First-principles data

Calculations on YPdCu (C2/m) with r²SCAN yield a mean atomic volume of 18.6 Å³ per atom.
With r²SCAN, we obtain for Zr3Ti3NiAs2 (#189) a Zr 4d contribution to N(E_F) in states per eV per Zr atom of 0.81, a Ti 3d contribution to N(E_F) in states per eV per Ti atom of 1.05, a Ni 3d contribution to N(E_F) in states per eV per Ni atom of 0.51, an As 4s contribution to N(E_F) in states per eV per As atom of 0.009 and an As 4p contribution to N(E_F) in states per eV per As atom of 0.062.
With r²SCAN, we obtain for Sr2PtIn6 (P-3m1) an average net Bader charge per Sr atom of 1.33 e, an average net Bader charge per Pt atom of -1.29 e and an average net Bader charge per In atom of -0.23 e.
Calculations on Sr5GeSi2 (I4/mcm) with r²SCAN yield a R(450 nm) of 48 %, a R(550 nm) of 45 %, a R(633 nm) of 42 % and a R(650 nm) of 40 %.
Calculations on Ba4Re2O9(BO3) (#8) with HSE06 yield a calculated smallest valence-to-conduction band separation at the same k-point of 1.69 eV.
Calculations on Mg2SnNb2O8 (#15) with r²SCAN yield a ⟨V_Bader⟩(Mg) of 4.7 Å3, a ⟨V_Bader⟩(Sn) of 18.5 Å3, a ⟨V_Bader⟩(Nb) of 9.5 Å3 and a ⟨V_Bader⟩(O) of 14.4 Å3.
Calculations on Rb2LiPa2Se6 (#12) with r2SCAN+rVV10 yield an electron band mass of 7.50 mₑ.
Calculations on Sr2NiH6 (#64) with r²SCAN yield a hole effective mass along the c axis of 0.46 mₑ and a m_h* along b of 0.47 mₑ.
Calculations on C17H23Cl2N3O2Zn (#1) with r2SCAN+rVV10 yield an elastic stiffness C11 of 23.6 GPa, an elastic stiffness C12 of 8.6 GPa, an elastic stiffness C13 of 7.0 GPa, an elastic stiffness C22 of 18.6 GPa, an elastic stiffness C23 of 7.2 GPa and an elastic stiffness C33 of 15.3 GPa.
Calculations on CeAg2Sc2S6 (#12) with r²SCAN yield a 4d orbital population per Ag atom (occupied states) of 9.8, an Ag 4d-band center vs. VBM (occupied states) of -3.20 eV, a 5d orbital population per Ce atom (occupied states) of 2.2, a 4f orbital population per Ce atom (occupied states) of 1.0, a Ce 4f-band center vs. VBM (occupied states) of -1.05 eV and a 3d orbital population per Sc atom (occupied states) of 1.6.
Calculations on CaPtP (#109) with r²SCAN yield an absorptive part ε_2 of the interband dielectric function averaged from 800 to 2500 nm of 16.
Calculations on natisite-type Li2TiGeO5 with r²SCAN yield an elastic stiffness C11 of 225 GPa, an elastic stiffness C12 of 73.9 GPa, an elastic stiffness C13 of 77.3 GPa, an elastic stiffness C33 of 100 GPa, an elastic stiffness C44 of 66.5 GPa and an elastic stiffness C66 of 65.7 GPa.
With r²SCAN, we obtain for K2Be3Se4 (#13) an average net Bader charge per K atom of 0.82 e, an average net Bader charge per Be atom of 1.64 e and an average net Bader charge per Se atom of -1.64 e.
Calculations on Y3MgAu2 (#123) with r²SCAN (remark: metallic, and in good metals electrons carry most of the heat) yield a K/μ of 2.38, a longitudinal elastic wave velocity (v_l) of 3.59 km s⁻¹, a shear sound velocity of 1.86 km s⁻¹, an average sound velocity of 2.08 km s⁻¹, a Debye temperature (Θ_D) of 213 K and a minimal lattice thermal conductivity (k_min) of 0.48 W/mK.
With r²SCAN, we obtain for Sr6Ga2Al (#71) an unscreened plasma frequency of 1.99 eV, a Fermi velocity v_F (rms) of 2.82 ×10⁵ m/s, a resistivity–mean free path product (ρλ) of 41.8 ×10⁻¹⁶ Ω m², a minimum unscreened plasma frequency of 1.45 eV, a largest principal plasma frequency of 2.58 eV and a ρλ product along the best axis of 33.2 ×10⁻¹⁶ Ω m².
Calculations on La2AuSi (#38) with r²SCAN yield an elastic stiffness C44 of 19.8 GPa, an elastic stiffness C55 of 28.1 GPa and an elastic stiffness C66 of 46.7 GPa.